formula & symmetry & case & method & remark & result \\
\hline
PbSnSTe & R3m & (112̄0) slab, 4.3 Å thick & HSE06 & - & computed band-gap energy 1.77 eV \\
palladium monogermanide & P2₁3 & - & revPBE & doubtful: the average over energy may be far from the value at the Fermi level itself, and can even change the other way & mean density of states in a window of roughly ±0.4 eV centred on EF 0.358 states/eV per atom \\
Fe5Co2PtNi2 & P4mm & Au substituting for Fe (next to 4 Co, 4 Fe and 4 Ni), 5% Au & PBEsol & - & a 2.633 Å; c 16.73 Å; mean distance between the dopant and its 12 nearest neighbours 2.584 Å; ΔV_atom/V_atom 1.271 % \\
body-centered cubic gold & - & (111) slab, 8.4 Å thick & PBEsol & - & average distance from each atom to its closest neighbor 2.717 Å; film thickness measured between the outermost atomic centers 6.854 Å; minimum atomic pair distance r_min 2.692 Å \\
BaSrNb₂O₆ & Fm3̄m & - & PBEsol & - & crystal density 6.361 g/cc; average distance from each atom to its closest neighbor 2.190 Å; a 8.088 Å; mean Sr–neighbor distance (12 nearest neighbors) 2.860 Å; mean Ba–neighbor distance (12 nearest neighbors) 2.860 Å \\
TiAl₄ & C2/m & (001) slab, 10.2 Å thick & PBEsol & doubtful: it includes the strain energy of another functional's geometry & specific surface energy 1.40 J/m^2 \\
SrPbGeO4 & P212121 & - & PBE & - & E_f -1.98 eV per atom \\
BaCaF₄ & R3̄m & - & PBE & - & a 4.208 Å; c 20.29 Å \\
WMoSe2S2 & P3m1 & - & r²SCAN+D3(BJ) & - & incompressibility 57 GPa \\
NaBiSSe & R3m & (112̄0) slab, 4.1 Å thick & revPBE & - & EA 2.67 eV \\
ZnCd3O4 & P-43m & neutral Cd vacancy, 32-atom cell, from the pure elements & r2SCAN & - & E_f 5.40 eV \\
Ag₂In₅ & C2/m & - & r²SCAN+SOC & - & mean density of states in a window of roughly ±0.4 eV centred on EF 0.401 states/eV per atom \\